{"formula": "CaF2-type CoSi₂", "case": "arsenic-on-silicon substitution (As_Si), 1 in 16", "xc": "r2SCAN", "energy of substitution [eV]": 0.72}
{"formula": "body-centered cubic V", "case": "substitutional tantalum dopant (Ta_V), 1 in 32", "xc": "SevenNet-l3i5 (machine-learned potential)", "energy of substitution [eV]": 0.19}
{"formula": "Au₂In₃Sn", "sg": "R3m", "case": "bismuth-on-tin substitution (Bi_Sn), 1 in 4", "xc": "PBEsol", "energy of substitution [eV]": 0.41}
{"formula": "Al₂Cu", "sg": "P3̄m1", "case": "gallium-on-aluminum substitution (Ga_Al), under +2% of biaxial strain in the (0001) plane ({111} on the underlying cubic axes), 1 in 18", "xc": "LDA", "remark": "doubtful: it includes the strain energy of another functional's geometry", "energy of substitution [eV]": 0.12}
{"formula": "CaIn₂", "sg": "P6₃/mmc", "case": "lanthanum-on-calcium substitution (La_Ca), 1 in 12", "xc": "SCAN", "remark": "doubtful: it includes the strain energy of another functional's geometry", "energy of substitution [eV]": -0.09}
{"formula": "Sn₂GeSeTe₂", "sg": "P3m1", "case": "arsenic-on-tellurium substitution (As_Te) (next to 3 Ge and 3 Sn), 1 in 8", "xc": "LDA", "remark": "doubtful: it includes the strain energy of another functional's geometry", "energy of substitution [eV]": 0.54}
{"formula": "Mg₂ZnS₃", "sg": "Immm", "case": "gold-on-zinc substitution (Au_Zn), 1 in 5", "xc": "MACE-MPA-0 (machine-learned potential)", "energy of substitution [eV]": 1.87}
{"formula": "HfTaC₂", "sg": "P4/mmm", "case": "boron-on-carbon substitution (B_C) (next to 2 Hf and 4 Ta), 1 in 16", "xc": "r2SCAN", "energy of substitution [eV]": 0.30}
{"formula": "ZrTi3O8", "sg": "Cm", "case": "N substituting for O (site 1 of 8), 1 in 24", "xc": "MACE-MPA-0+D3(BJ) (machine-learned potential)", "energy of substitution [eV]": 3.76}
{"formula": "NaHTeO₄", "sg": "P2₁/c", "case": "mercury-on-sodium substitution (Hg_Na), 1 in 4", "xc": "MS2", "remark": "doubtful: it includes the strain energy of another functional's geometry", "energy of substitution [eV]": 3.82}
{"formula": "O3-type NaCrS₂", "case": "iodine-on-sulfur substitution (I_S), 1 in 14", "xc": "r2SCAN", "energy of substitution [eV]": 1.95}
{"formula": "ordered Sn₀.₂₅Si₀.₂₅Ge₀.₅", "sg": "R3m", "case": "gallium-on-tin substitution (Ga_Sn), 1 in 7", "xc": "RPBE", "remark": "doubtful: it includes the strain energy of another functional's geometry", "energy of substitution [eV]": -0.20}